## LaCoC in P4_2/mmc, neutral H interstitial, supercell size: 24 atoms
LDA results
density of electronic states g(E) within roughly 0.4 eV on either side of the Fermi level: 0.699 states/eV per atom